Calculated properties

RPBE predicts that Zn/Nb(110) (single adatom) (remark: the same calculation in r2SCAN+rVV10 missed its lab check on metal adatoms) has an adatom adsorption energy E_ads (gas-phase atom as zero, negative if bound) of -0.987 eV.
r2SCAN+rVV10 gives isolated Ni(ads) on biaxially strained Ir(111) (ε = −3%, compressive) (remark: this method missed its lab check on metal adatoms) an adatom adsorption energy E_ads (gas-phase atom as zero, negative if bound) of -3.985 eV.
r2SCAN+rVV10 gives a single Mn atom adsorbed on clean RuAl(110) (remark: this method missed its lab check on metal adatoms; the program warned about an electronic state; the slab's magnetism may be an artefact) an adatom adsorption energy E_ads (gas-phase atom as zero, negative if bound) of -3.493 eV.
r2SCAN+rVV10 gives In/wurtzite ZnO(10-10) (single adatom, bare surface) (remark: this method missed its lab check on metal adatoms; may depend on the cell and k-mesh) an adatom adsorption energy E_ads (gas-phase atom as zero, negative if bound) of -2.342 eV.